Formula & Symmetry & Case & Method & Remark & Result & lab value \\
\hline
CoI$_3$ & R$\bar{3}$ & two-dimensional crystal, 1 ML & TM & - & harmonic average of the effective mass of holes over crystal directions 0.847 mₑ & - \\
Li$_2$MoOF$_5$ & Cm & - & r2SCAN & doubtful: differences from other cells or methods may come from unequal k-meshes, smearings or other settings & largest local magnetic moment (spin contribution) 0.537 μB & - \\
TaNbNi$_2$Si$_2$ & Pmn2$_1$ & - & r2SCAN & - & mean density of states in a window of roughly ±0.4 eV centred on E$_F$ 0.562 states/eV per atom; arithmetic mean of the Voigt and Reuss shear moduli 106.1 GPa; Hill-averaged Young's modulus 275.9 GPa; energy of mixing ΔE$_{mix}$ (reference states: NbNiSi and TaNiSi, both in space group Pnma) -0.915 meV atom⁻¹; Poisson's ratio (Hill) 0.300; speed of sound (longitudinal, polycrystalline) 6.317 km s⁻¹ & - \\
BaAl$_2$S$_4$ (barium thioaluminate) & P4/nbm & neutral aluminum vacancy (VAl) (site 1 of 2), 28-atom supercell & HSE06 & - & calculated width of the largest electronic gap close to E$_F$ 1.817 eV; calculated energy gap between occupied and unoccupied states 1.024 eV; total magnetic moment per cell 1 μB; largest local magnetic moment (spin contribution) 0.318 μB & undoped BaAl2S4 (cubic, Pa-3): band gap 4.1 eV \\
NbCrP & P$\bar{6}$2m & (10$\bar{1}$0) surface, 22.1-Å-thick slab & PBEsol & - & mean density of states in a window of roughly ±0.2 eV centred on E$_F$ 0.780 states/eV per atom; spin polarisation in the vicinity of the Fermi level -3.67 %; largest local magnetic moment (spin contribution) 0.717 μB & - \\
TiNb$_2$Si$_6$ & C222 & - & PBEsol & - & mean density of states in a window of roughly ±0.4 eV centred on E$_F$ 0.288 states/eV per atom; arithmetic mean of the Voigt and Reuss shear moduli 142.5 GPa; Hill-averaged Young's modulus 336.9 GPa; highest Γ-point phonon frequency of the simulation cell 407.2 cm^-1; Poisson's ratio (Hill) 0.182; speed of sound (longitudinal, polycrystalline) 8.376 km s⁻¹ & - \\
Pb$_3$Sn$_2$Se$_2$Te$_3$ & C2/m & (100) surface, 12.7-Å-thick slab & PBEsol & - & EA 4.10 eV & - \\
Ta$_2$Ru$_2$GaAl & Amm2 & - & r2SCAN & - & mean density of states in a window of roughly ±0.4 eV centred on E$_F$ 0.572 states/eV per atom & - \\
GeS$_2$ (germanium disulfide) & P4$_2$/nmc & tin-for-germanium substitution (SnGe), 1 out of 8 & r²SCAN+D3(BJ) & - & energy of substitution -0.02 eV & - \\
InCrO$_3$ & Pnma & (001) surface, 5.2-Å-thick slab & r2SCAN & not the ground state & E$_{surf}$ 1.68 J/m2 & - \\
TiMo$_2$Si$_2$C$_5$ & P3m1 & indium-for-silicon substitution (InSi) (site 1 of 2), 1 out of 8 & r²SCAN+D3(BJ)-ATM & - & mean density of states in a window of roughly ±0.4 eV centred on E$_F$ 0.446 states/eV per atom & - \\
TaW$_2$SnS$_8$ & - & two-dimensional crystal & LDA & doubtful & E$_{vac}$ − E$_F$ 5.98 eV & - \\